Calculated properties

| formula | symmetry | system | method | remark | result | measured |
|---|---|---|---|---|---|---|
| CuGaScTe4 | P222 | - | DFT-r2SCAN | - | formation energy -0.50 eV atom⁻¹ | - |
| Cl2HK | R-3m | at the lattice parameters of KHBr2 | HISS | - | theoretical electronic band gap 6.83 eV | - |
| PtZn7 | Fm-3m | +1.5% (110) biaxial strain | DFT-r2SCAN | - | largest Pt–ligand distance in the first coordination shell 2.747 Å | - |
| Cu2GaInO4 | R-3m | - | DFT-PBEsol | - | bulk elastic modulus 146 GPa | - |
| HfPt2Se3Te3 | Cm | - | DFT (LDA) | doubtful: the gap is so narrow that the bands may be crossed or inverted | theoretical electronic band gap 0.09 eV | - |
| CoNi4 | R-3m | ε_[0001] = -1.2%, uniaxial | PBEsol+SOC | - | DOS near EF (about ±0.2 eV) 1.352 states/eV per atom; maximum spin magnetic moment on a single atom 1.650 Bohr magnetons; largest orbital moment magnitude on any atom 0.070 Bohr magnetons | - |
| CNNbW | P3m1 | P = 3 GPa | DFT-r2SCAN | - | theoretical electronic band gap 0.00 eV | - |
| BiNdTe | P4/nmm | - | DFT-PBEsol | - | net magnetization 1.03 μ_B/atom | - |
| CSi | P3m1 | ε_[1-100] = -2%, uniaxial | PBEsol+D3(BJ) | - | effective mass of electrons 0.35 m0 | unstrained CSi (α, P63mc): electron mass = 0.6 m_e (averaged effective mass) |
| Fe5Ta3 | Cmmm | - | PET-OMat-S (machine-learned potential) | - | atomic volume 13.4 Å3/atom | - |
| BaCd2K2S4 | C2/m | - | DFT-PBEsol | - | effective mass of electrons 0.29 m0 | - |
| CPb2Si7 | R3m | - | DFT-PBEsol | - | formation energy 0.40 eV atom⁻¹ | - |
| Al7Cu6Ni | P2/m | - | DFT-PBEsol | - | polycrystalline shear modulus in the Voigt-Reuss-Hill approximation 39.35 GPa; modulus of elasticity (Hill average) 107.7 GPa; isotropic Poisson ratio (VRH) 0.369; polycrystalline longitudinal sound velocity 5.677 km s⁻¹; vt (polycrystal) 2.587 km s⁻¹; Debye temperature from elastic constants 372.2 K | - |
| Cl5Cs2Sc | P4/mmm | - | DFT-PBEsol | - | polycrystalline shear modulus in the Voigt-Reuss-Hill approximation 7.32 GPa; modulus of elasticity (Hill average) 18.37 GPa; second-order elastic constant C11 20.17 GPa; second-order elastic constant C12 2.16 GPa; second-order elastic constant C13 6.97 GPa | - |
| CsScS2 | P63/mmc | at 2 GPa | DFT-HSE06 | - | theoretical smallest direct gap 3.634 eV | - |
| Cu4Sn2SeSTe4 | Cm | - | DFT-HSE06 | - | DOS near EF (about ±0.4 eV) 0.102 states/eV per atom | - |